Calculated properties

At the r2SCAN + a Boltzmann size-effect model level, Cu3Al (Pmmn) ((010) top surface, current in that plane and perpendicular to [100], single crystal with fully diffuse surfaces, with the a axis shorter than b) (remark: not checked against measurements; its bulk resistivity comes from a calculation that missed its lab check) shows an electrical resistivity as a 5 nm thin film at 295 K of 13.9 micro-ohm cm, an electrical resistivity as a 10 nm thin film at 295 K of 9.64 micro-ohm cm and an electrical resistivity as a 20 nm thin film at 295 K of 7.30 micro-ohm cm.

At the r2SCAN + a Boltzmann size-effect model level, Al3Ni (Pnma) ((110) top surface, current in that plane and perpendicular to [001], single crystal with fully diffuse surfaces) (remark: not checked against measurements; its bulk resistivity comes from a calculation that missed its lab check) shows an electrical resistivity as a 5 nm thin film at 295 K of 31.0 micro-ohm cm, an electrical resistivity as a 10 nm thin film at 295 K of 22.5 micro-ohm cm and an electrical resistivity as a 20 nm thin film at 295 K of 17.7 micro-ohm cm.

At the r2SCAN + a Boltzmann size-effect model level, Ga2LiRu (Fm-3m) (monocrystalline with (111) top facet, current flow in the plane of that facet and normal to [10-1], zero surface specularity) (remark: not checked against measurements; its bulk resistivity comes from a calculation that missed its lab check) shows an electrical resistivity as a 5 nm thin film at 295 K of 31.2 micro-ohm cm, an electrical resistivity as a 10 nm thin film at 295 K of 27.0 micro-ohm cm and an electrical resistivity as a 20 nm thin film at 295 K of 25.0 micro-ohm cm.

According to r2SCAN + spin-orbit coupling + a Boltzmann size-effect model, Cu2Si2Sr (I4/mmm) (grain-boundary-free, perfectly rough surfaces (p = 0), orientationally averaged) (remark: not checked against measurements; its bulk resistivity comes from a calculation that missed its lab check) has an electrical resistivity as a 5 nm thin film at 295 K of 22.0 micro-ohm cm, an electrical resistivity as a 10 nm thin film at 295 K of 16.3 micro-ohm cm, an electrical resistivity as a 20 nm thin film at 295 K of 13.2 micro-ohm cm and an electrical resistivity as a 50 nm thin film at 295 K of 11.4 micro-ohm cm.

According to r2SCAN + a Boltzmann size-effect model, scandium digermanide (Cmcm) (monocrystalline with (100) top facet, current flow along [001], zero surface specularity) (remark: not checked against measurements; its bulk resistivity comes from a calculation that missed its lab check) has an electrical resistivity as a 5 nm thin film at 295 K of 23.6 micro-ohm cm, an electrical resistivity as a 10 nm thin film at 295 K of 18.4 micro-ohm cm and an electrical resistivity as a 20 nm thin film at 295 K of 15.8 micro-ohm cm.

At the r2SCAN + a Boltzmann size-effect model level, rutile iridium oxide (monocrystalline with (101) top facet, current flow in the plane of that facet and normal to [010], zero surface specularity) (remark: not checked against measurements; its bulk resistivity comes from a calculation that missed its lab check) shows an electrical resistivity as a 5 nm thin film at 295 K of 19.8 micro-ohm cm, an electrical resistivity as a 10 nm thin film at 295 K of 14.6 micro-ohm cm and an electrical resistivity as a 20 nm thin film at 295 K of 11.7 micro-ohm cm.

At the r2SCAN + a Boltzmann size-effect model level, GaNi2Sc (Fm-3m) (monocrystalline with (110) top facet, current flow along [1-10], zero surface specularity) (remark: not checked against measurements; its bulk resistivity comes from a calculation that missed its lab check) shows an electrical resistivity as a 5 nm thin film at 295 K of 35.9 micro-ohm cm, an electrical resistivity as a 10 nm thin film at 295 K of 28.3 micro-ohm cm and an electrical resistivity as a 20 nm thin film at 295 K of 24.7 micro-ohm cm.

According to PBEsol + a Boltzmann size-effect model, α-titanium (monocrystalline with (10-11) top facet, current flow in the plane of that facet and normal to [-12-10], zero surface specularity) (remark: the lattice has imaginary phonons at 295 K in one or more functionals) has an electrical resistivity as a 5 nm thin film at 295 K of 58.0 micro-ohm cm, an electrical resistivity as a 10 nm thin film at 295 K of 52.5 micro-ohm cm and an electrical resistivity as a 20 nm thin film at 295 K of 50.0 micro-ohm cm.

At the r2SCAN + a Boltzmann size-effect model level, MnP-type PdSi (Pnma) ((111) top surface, current along [1-10], single crystal with fully diffuse surfaces) (remark: not checked against measurements; its bulk resistivity comes from a calculation that missed its lab check) shows an electrical resistivity as a 5 nm thin film at 295 K of 26.0 micro-ohm cm, an electrical resistivity as a 10 nm thin film at 295 K of 19.5 micro-ohm cm and an electrical resistivity as a 20 nm thin film at 295 K of 16.2 micro-ohm cm.

At the r2SCAN + a Boltzmann size-effect model level, PdSc (Pm-3m) (monocrystalline with (001) top facet, current flow along [100], zero surface specularity) (remark: not checked against measurements; its bulk resistivity comes from a calculation that missed its lab check) shows an electrical resistivity as a 5 nm thin film at 295 K of 14.6 micro-ohm cm, an electrical resistivity as a 10 nm thin film at 295 K of 12.6 micro-ohm cm and an electrical resistivity as a 20 nm thin film at 295 K of 11.4 micro-ohm cm.

According to PBEsol + a Boltzmann size-effect model, niobium tin carbide MAX phase (grain-boundary-free, perfectly rough surfaces (p = 0), orientationally averaged) (remark: not checked against measurements; its bulk resistivity comes from a calculation that missed its lab check) has an electrical resistivity as a 5 nm thin film at 295 K of 28.2 micro-ohm cm, an electrical resistivity as a 10 nm thin film at 295 K of 22.2 micro-ohm cm, an electrical resistivity as a 20 nm thin film at 295 K of 19.1 micro-ohm cm and an electrical resistivity as a 50 nm thin film at 295 K of 17.3 micro-ohm cm.

According to r2SCAN + a Boltzmann size-effect model, Al4Ca (I4/mmm) (monocrystalline with (001) top facet, current flow in the plane of that facet and normal to [100], zero surface specularity) (remark: not checked against measurements; its bulk resistivity comes from a calculation that missed its lab check) has an electrical resistivity as a 5 nm thin film at 295 K of 26.8 micro-ohm cm, an electrical resistivity as a 10 nm thin film at 295 K of 22.4 micro-ohm cm and an electrical resistivity as a 20 nm thin film at 295 K of 20.1 micro-ohm cm.

According to r2SCAN + a Boltzmann size-effect model, δ-Ga3Ni5 (orientation-averaged, single crystal, fully diffuse surfaces, a < b) (remark: not checked against measurements; its bulk resistivity comes from a calculation that missed its lab check) has an electrical resistivity as a 5 nm thin film at 295 K of 26.5 micro-ohm cm, an electrical resistivity as a 10 nm thin film at 295 K of 20.2 micro-ohm cm, an electrical resistivity as a 20 nm thin film at 295 K of 16.8 micro-ohm cm and an electrical resistivity as a 50 nm thin film at 295 K of 14.8 micro-ohm cm.

At the RPBE + a Boltzmann size-effect model level, CaNi2P2 (I4/mmm) (averaged over orientations, single crystal with fully diffuse surfaces) (remark: not checked against measurements; its bulk resistivity comes from a calculation that missed its lab check) shows an electrical resistivity as a 5 nm thin film at 295 K of 29.3 micro-ohm cm, an electrical resistivity as a 10 nm thin film at 295 K of 22.9 micro-ohm cm, an electrical resistivity as a 20 nm thin film at 295 K of 19.4 micro-ohm cm and an electrical resistivity as a 50 nm thin film at 295 K of 17.4 micro-ohm cm.

According to r2SCAN + a Boltzmann size-effect model, D022 titanium trialuminide (D0_22 structure, (101) single crystal, in-plane transport perpendicular to [010], fully diffuse surface scattering (p = 0)) (remark: not checked against measurements; its bulk resistivity comes from a calculation that missed its lab check) has an electrical resistivity as a 5 nm thin film at 295 K of 24.2 micro-ohm cm, an electrical resistivity as a 10 nm thin film at 295 K of 17.3 micro-ohm cm and an electrical resistivity as a 20 nm thin film at 295 K of 13.6 micro-ohm cm.

According to r2SCAN + a Boltzmann size-effect model, D022-Ga3Ti (monocrystalline with (001) top facet, current flow along [100], zero surface specularity) (remark: not checked against measurements; its bulk resistivity comes from a calculation that missed its lab check) has an electrical resistivity as a 5 nm thin film at 295 K of 21.6 micro-ohm cm, an electrical resistivity as a 10 nm thin film at 295 K of 16.7 micro-ohm cm and an electrical resistivity as a 20 nm thin film at 295 K of 14.0 micro-ohm cm.

According to r2SCAN + a Boltzmann size-effect model, rock-salt tin arsenide (Fm-3m) (monocrystalline with (111) top facet, current flow in the plane of that facet and normal to [10-1], zero surface specularity) (remark: not checked against measurements; its bulk resistivity comes from a calculation that missed its lab check; the phonons aren't converged) has an electrical resistivity as a 5 nm thin film at 295 K of 22.7 micro-ohm cm, an electrical resistivity as a 10 nm thin film at 295 K of 15.8 micro-ohm cm and an electrical resistivity as a 20 nm thin film at 295 K of 12.4 micro-ohm cm.

At the r2SCAN + a Boltzmann size-effect model level, Pd2Si2Y (I4/mmm) (grain-boundary-free, perfectly rough surfaces (p = 0), orientationally averaged) (remark: not checked against measurements; its bulk resistivity comes from a calculation that missed its lab check) shows an electrical resistivity as a 5 nm thin film at 295 K of 29.4 micro-ohm cm, an electrical resistivity as a 10 nm thin film at 295 K of 23.1 micro-ohm cm, an electrical resistivity as a 20 nm thin film at 295 K of 19.7 micro-ohm cm and an electrical resistivity as a 50 nm thin film at 295 K of 17.8 micro-ohm cm.

At the r2SCAN + a Boltzmann size-effect model level, hexagonal Laves phase Be2Re (monocrystalline with (11-20) top facet, current flow along [0001], zero surface specularity) (remark: not checked against measurements; its bulk resistivity comes from a calculation that missed its lab check) shows an electrical resistivity as a 5 nm thin film at 295 K of 17.3 micro-ohm cm, an electrical resistivity as a 10 nm thin film at 295 K of 14.4 micro-ohm cm and an electrical resistivity as a 20 nm thin film at 295 K of 12.9 micro-ohm cm.

According to r2SCAN + a Boltzmann size-effect model, δ-Al3Pd2 (P-3m1) (monocrystalline with (0001) top facet, current flow in the plane of that facet and normal to [11-20], zero surface specularity) (remark: not checked against measurements; its bulk resistivity comes from a calculation that missed its lab check) has an electrical resistivity as a 5 nm thin film at 295 K of 16.3 micro-ohm cm, an electrical resistivity as a 10 nm thin film at 295 K of 11.2 micro-ohm cm and an electrical resistivity as a 20 nm thin film at 295 K of 8.38 micro-ohm cm.

At the r2SCAN + a Boltzmann size-effect model level, CaGe2Ni2 (I4/mmm) (monocrystalline with (001) top facet, current flow along [100], zero surface specularity) (remark: not checked against measurements; its bulk resistivity comes from a calculation that missed its lab check) shows an electrical resistivity as a 5 nm thin film at 295 K of 26.9 micro-ohm cm, an electrical resistivity as a 10 nm thin film at 295 K of 23.4 micro-ohm cm and an electrical resistivity as a 20 nm thin film at 295 K of 21.5 micro-ohm cm.

According to r2SCAN + a Boltzmann size-effect model, theta-copper dialuminide (I4/mcm) (monocrystalline with (100) top facet, current flow along [001], zero surface specularity) (remark: not checked against measurements; its bulk resistivity comes from a calculation that missed its lab check) has an electrical resistivity as a 5 nm thin film at 295 K of 12.3 micro-ohm cm, an electrical resistivity as a 10 nm thin film at 295 K of 8.95 micro-ohm cm and an electrical resistivity as a 20 nm thin film at 295 K of 7.11 micro-ohm cm.

At the r2SCAN + a Boltzmann size-effect model level, Ru2B3 (P63/mmc) ((0001) top surface, current along [11-20], single crystal with fully diffuse surfaces) (remark: not checked against measurements; its bulk resistivity comes from a calculation that missed its lab check) shows an electrical resistivity as a 5 nm thin film at 295 K of 8.07 micro-ohm cm, an electrical resistivity as a 10 nm thin film at 295 K of 6.25 micro-ohm cm and an electrical resistivity as a 20 nm thin film at 295 K of 5.25 micro-ohm cm.

At the r2SCAN + a Boltzmann size-effect model level, LuPd2Si2 (I4/mmm) (monocrystalline with (111) top facet, current flow along [1-10], zero surface specularity) (remark: not checked against measurements; its bulk resistivity comes from a calculation that missed its lab check) shows an electrical resistivity as a 5 nm thin film at 295 K of 33.0 micro-ohm cm, an electrical resistivity as a 10 nm thin film at 295 K of 27.7 micro-ohm cm and an electrical resistivity as a 20 nm thin film at 295 K of 24.8 micro-ohm cm.